Task: estimate the ωB97M-V//ωB97X-D3(BJ) result for gaseous RhCp(NCMe) (name: (acetonitrile)(cyclopentadienyl)rhodium).
Answer: proportion of Rh 4d character in the extra electron's orbital in the optimised anion structure 59 %, proportion of C 2p character in the extra electron's orbital in the optimised anion structure 32 %, proportion of N 2p character in the extra electron's orbital in the optimised anion structure 7 % and RMS orbital radius of the additional electron in the relaxed negative ion 1.8 Å

Q: What does r2SCAN give for an O atom (bonded to 1 In, 1 Ga and 2 Zn; 3.69 Å from the defect) at interstitial H (charge -1; as H on metal; nearest metals Zn at 1.8 Å, In at 1.8 Å, Zn at 3.2 Å, Ga at 3.4 Å and Ga at 3.7 Å) in amorphous In-Ga-Zn-O (In:Ga:Zn = 4:1:1) (remark: such values missed their lab check; a learned potential made the glass; usually not the lowest form at this charge; includes a lasting rearrangement of the glass; the sign means little, as η is near 1)?
A: The NQCC C_Q for ¹⁷O is -2.86 MHz and the EFG asymmetry parameter η is 0.97.